Ge2ZrSnO6 (R3m), +2% biaxial strain in the (10-10) plane, other dimensions held
functional: LDA
remark: doubtful
directionally averaged hole effective mass (harmonic mean): 2.039 mₑ